{"compound": "LiMnTeO6", "space_group": "P312", "method": "DFT-r2SCAN", "formation energy per atom [eV/atom]": -1.42}
{"compound": "KLaHgBr6", "space_group": "P-31c", "method": "r2SCAN+rVV10", "centre of gravity of the occupied Hg 5d states with respect to the top of the valence band [eV]": -5.18, "per-atom electron population of the occupied Br(4p) states": 5.5, "centre of gravity of the occupied Br 4p states with respect to the top of the valence band [eV]": -1.09}
{"compound": "K4P3", "space_group": "Cmcm", "method": "r2SCAN+rVV10", "unscreened Drude ħω_p [eV]": 1.39, "lowest unscreened intraband plasma energy over electric-field directions [eV]": 0.34, "lowest plasmon energy [eV]": 1.08, "interband absorption edge [eV]": 2.87, "width of the transparent window on the high-energy side of the plasmon [eV]": 1.79, "solar absorptance of an opaque sample [%]": 78}
{"compound": "V6Ru5Ir", "space_group": "P2/m", "system": "193Ir Mössbauer parameters", "method": "DFT-r2SCAN", "Ir isomer shift relative to Ir metal [mm/s]": 1.29}
{"compound": "Pt5SnSi", "space_group": "P4/mmm", "method": "DFT-r2SCAN", "distance between the nearest platinum and silicon atoms [Å]": 2.46, "distance between the nearest platinum and tin atoms [Å]": 2.81}
{"compound": "CdZn2S3", "space_group": "Cc", "method": "DFT-r2SCAN", "average atomic basin volume of cadmium from Bader analysis [Å^3]": 19.9, "average atomic basin volume of zinc from Bader analysis [Å^3]": 13.3, "average atomic basin volume of sulfur from Bader analysis [Å^3]": 27.1}
{"compound": "RbLiTiS3", "space_group": "C2/c", "method": "r2SCAN + SOC", "VB spin splitting [meV]": 0.00, "α (VB spin splitting) [eV Å]": 0.00, "SOC-induced conduction-band spin splitting [meV]": 0.00, "linear spin-splitting coefficient of the conduction band [eV Å]": 0.00}
{"compound": "MoCr2PtN", "space_group": "P4/mmm", "method": "DFT-r2SCAN", "elastic stiffness C11 [GPa]": 389, "elastic stiffness C12 [GPa]": 116, "elastic stiffness C13 [GPa]": 123, "elastic stiffness C33 [GPa]": 473, "elastic stiffness C44 [GPa]": 89.1, "elastic stiffness C66 [GPa]": 115}
{"compound": "K2F3", "space_group": "Imma", "method": "DFT-r2SCAN", "average atomic basin volume of potassium from Bader analysis [Å^3]": 19.2, "average atomic basin volume of fluorine from Bader analysis [Å^3]": 17.2}
{"compound": "Sr3Mg3Ga2", "space_group": "Pnma", "method": "DFT-r2SCAN", "formation energy per atom [eV/atom]": -0.25}
{"compound": "BaYCuSi3", "space_group": "Fmmm", "method": "DFT-r2SCAN", "volume-normalized absorption cross section of a small nanosphere in water (400–700 nm) [μm²/μm³]": 13, "volume-normalized absorption cross section of a small nanosphere in water (700–1350 nm) [μm²/μm³]": 5.1}
{"compound": "NaH4I", "space_group": "Immm", "method": "DFT-HSE06", "calculated lowest direct bandgap [eV]": 5.77, "calculated electronic band gap Eg with SOC included [eV]": 5.41, "calculated minimum direct band gap with spin-orbit coupling [eV]": 5.50}
{"compound": "Mn3In2Sb3O14", "space_group": "C2/m", "method": "r2SCAN+U", "me* (DOS) [m_e]": 0.27, "Nc at 300 K [per cm³]": 3.5e+18, "energy of the next same-spin conduction band above the lowest conduction band [eV]": 0.87, "separation between the spin-up and spin-down conduction band minima [eV]": 0.01, "effective mass of holes [m_e]": 2.8, "mdh* [m_e]": 1.8}
{"compound": "Sc4ZnGaO", "space_group": "Cmcm", "method": "DFT-r2SCAN", "per-atom electron population of the occupied Sc(3d) states": 1.8, "band center ε_3d − EF of occupied Sc states [eV]": -1.65, "per-atom electron population of the occupied Zn(3d) states": 9.9, "band center ε_3d − EF of occupied Zn states [eV]": -7.00, "per-atom electron population of the occupied Ga(4s) states": 1.3, "band center ε_4s − EF of occupied Ga states [eV]": -6.26}
{"compound": "Ag2Au4Sn", "space_group": "Cmmm", "method": "DFT-r2SCAN", "per-atom electron population of the occupied Ag(4d) states": 9.9, "band center ε_4d − EF of occupied Ag states [eV]": -4.63, "per-atom electron population of the occupied Au(5d) states": 9.7, "band center ε_5d − EF of occupied Au states [eV]": -4.36, "per-atom electron population of the occupied Sn(5s) states": 1.7, "band center ε_5s − EF of occupied Sn states [eV]": -7.36}
{"compound": "Y2PdZn3", "space_group": "Pmm2", "method": "DFT-r2SCAN", "shear modulus G [GPa]": 31.2, "modulus of elasticity in tension [GPa]": 82.9, "Poisson's ratio": 0.33, "ρ [g/cc]": 6.64, "bulk modulus of elasticity [GPa]": 76.4, "universal anisotropy index A^U": 0.27}
{"compound": "Na3LiCrSbO6", "space_group": "C2", "method": "r2SCAN+U", "energy above the hull (EAH) [meV per atom]": 0.0, "ρ [g/cc]": 4.48, "E_form (SOC) [eV/atom]": -2.089}
{"compound": "Ba4Pd3Pt", "space_group": "Pmm2", "method": "DFT-r2SCAN", "cell volume per atom [Å3/atom]": 30.3}
{"compound": "Rh3PdPt4", "space_group": "I4/mmm", "method": "DFT-r2SCAN", "Drude plasma frequency [eV]": 6.36, "Fermi velocity vF (rms) [×10⁵ m/s]": 4.10, "ρ0λ product [×10⁻¹⁶ Ω m²]": 5.97, "lowest Drude plasma frequency [eV]": 5.77, "plasma frequency along the direction where it is highest [eV]": 6.64, "best-axis ρλ [×10⁻¹⁶ Ω m²]": 5.45}
{"compound": "LaPd6Au6", "space_group": "Immm", "method": "DFT-r2SCAN", "formation energy per atom [eV/atom]": -0.34}
{"compound": "VMoRu2", "space_group": "P4/mmm", "system": "99Ru Mössbauer parameters", "method": "DFT-r2SCAN", "Ru isomer shift relative to Ru metal [mm/s]": 0.08, "Ru quadrupole coupling constant [mm/s]": -0.01, "EFG tensor eigenvalue Vzz for Ru [×10²¹ V/m²]": -0.125, "ruthenium electric field gradient (EFG) asymmetry parameter": 0.00}
{"compound": "Na3Ba2SrBiSb2", "space_group": "Amm2", "method": "r2SCAN+rVV10", "a-axis hole mass mh,a [m_e]": 0.24, "hole mass parallel to the c-axis [m_e]": 1.3, "mh* (∥ b) [m_e]": 1.5}
{"compound": "NbPdAu", "space_group": "I4mm", "method": "DFT-r2SCAN", "mean net atomic charge of Nb from Bader analysis [e]": 1.05, "mean net atomic charge of Pd from Bader analysis [e]": -0.50, "mean net atomic charge of Au from Bader analysis [e]": -0.56}
{"compound": "CuMnSbS4", "space_group": "Imma", "method": "DFT-r2SCAN", "Drude plasma frequency [eV]": 2.10, "Fermi velocity vF (rms) [×10⁵ m/s]": 3.08, "ρ0λ product [×10⁻¹⁶ Ω m²]": 36.9, "lowest Drude plasma frequency [eV]": 2.01, "plasma frequency along the direction where it is highest [eV]": 2.28, "best-axis ρλ [×10⁻¹⁶ Ω m²]": 33.5}